- Ge3N4 [I-43d], C substituting for N, 3.12% C: r2SCAN+D3(BJ) net spin moment of the cell 1 μB, largest spin moment on one atom 0.458 μB
- ordered ZnS0.5Se0.5 [P3m1], neutral Zn-site vacancy (site 1 of 6), calculated in a cell of 36 atoms: DFT-PBEsol (remark: doubtful) net spin moment of the cell 0.319 μB, largest spin moment on one atom 0.038 μB
- layered hexagonal AlN [P63/mmc], neutral H interstitial, 48-atom cell: BLYP+D3 net spin moment of the cell 1 μB, largest spin moment on one atom 0.410 μB
- B1 RbCl, neutral Cl self-interstitial, calculated in a cell of 32 atoms: DFT-PBEsol (remark: doubtful) net spin moment of the cell 1 μB
- La2O3 [P6/mmm], N-for-O substitution, biaxial ε_∥ = +2% on (0001), doping level 1/18: DFT-PBEsol net spin moment of the cell 1 μB
- cubic LiZnSb, Si-for-Sb substitution, sublattice concentration 1/8: HSE03 (remark: doubtful) net spin moment of the cell 0.249 μB, largest spin moment on one atom 0.025 μB
- BiSbSe2 [P3m1], neutral Se antisite on the Bi site (site 2 of 3), calculated in a cell of 36 atoms: PBE+D3 (remark: doubtful) net spin moment of the cell 0.333 μB, largest spin moment on one atom 0.096 μB
- GdInN2 [R-3m], neutral In-site vacancy, calculated in a cell of 28 atoms: DFT-PBE net spin moment of the cell 46 μB, largest spin moment on one atom 6.743 μB
- GaSe, Zn-for-Ga substitution in a sheet, sublattice concentration 1/18: DFT (LDA) (remark: doubtful) net spin moment of the cell 0.000 μB, largest spin moment on one atom 0.000 μB
- Rb2SnF6 [P-3], neutral Rb vacancy, 27-atom cell: DFT-PBE net spin moment of the cell 1 μB, largest spin moment on one atom 0.055 μB
- Y6ScAlN8 [C2/m], C substituting for N (site 3 of 4), 12.5% C: DFT (LDA) net spin moment of the cell 0.997 μB, largest spin moment on one atom 0.208 μB
- InAl2N3 [P3m1], neutral F in an interstitial position, calculated in a cell of 36 atoms: AM05 (remark: doubtful) net spin moment of the cell 0.016 μB, largest spin moment on one atom 0.004 μB
- Al2NP [P3m1], neutral P antisite on the Al site (3-fold site), calculated in a cell of 36 atoms: DFT-PBEsol (remark: doubtful) net spin moment of the cell 0.226 μB, largest spin moment on one atom 0.106 μB
- WMo2S2Se4, neutral Mo-site vacancy (next to 6 Se) in a sheet, calculated in a cell of 27 atoms: DFT (LDA) (remark: doubtful: the moment doesn't fit the electron count, so bands are partly filled on this k-mesh) net spin moment of the cell 1.156 μB, largest spin moment on one atom 0.154 μB
- ordered AlTa0.5Nb0.5O4 [Pnc2], neutral Ta-site vacancy, calculated in a cell of 48 atoms: DFT-r2SCAN net spin moment of the cell 5 μB, largest spin moment on one atom 1.078 μB
- Ge3Si3N8 [P-6], S substituting for N (next to 2 Ge and 1 Si), 1 in 16: DFT-PBE net spin moment of the cell 0.946 μB, largest spin moment on one atom 0.195 μB
- SrMn2As2 [P-3m1], neutral As-site vacancy, -1.6% biaxial strain in the (0001) plane of the ordered structure, 30-atom supercell: DFT (LDA) net spin moment of the cell 0.063 μB, largest spin moment on one atom 3.579 μB
- SrCa2F6 [I4/mmm], neutral Sr vacancy, 36-atom cell: DFT-r2SCAN net spin moment of the cell 2 μB, largest spin moment on one atom 0.206 μB
- Mg2AsI [P3m1], neutral Mg vacancy (4-fold site), under -0.75% of biaxial strain in the (0001) plane (on the ordered crystal's own axes), 36-atom cell: DFT-r2SCAN (remark: doubtful: the moment doesn't fit the electron count, so bands are partly filled on this k-mesh) net spin moment of the cell 1 μB, largest spin moment on one atom 0.384 μB
- BiSb3Te6 [Cm], Ti substituting for Sb (site 2 of 3), 1 in 9: DFT-r2SCAN net spin moment of the cell 1 μB, largest spin moment on one atom 0.941 μB
- scheelite-type ZrSiO4, N-for-O substitution, 12.5% N-doped: DFT-r2SCAN net spin moment of the cell 1 μB, largest spin moment on one atom 0.543 μB
- BN [P-6m2], Ge-for-B substitution (site 1 of 2), sublattice concentration 1/18: mBJ net spin moment of the cell 1 μB, largest spin moment on one atom 0.416 μB
- Li2CdMn3O8 [R-3m], neutral Mn vacancy, 28-atom cell: DFT-r2SCAN (remark: doubtful: the moment doesn't fit the electron count, so bands are partly filled on this k-mesh) net spin moment of the cell 14.62 μB, largest spin moment on one atom 2.586 μB
- InGa5N6 [R3], neutral N-site vacancy (site 3 of 4), calculated in a cell of 24 atoms: SCAN net spin moment of the cell 0.969 μB, largest spin moment on one atom 0.116 μB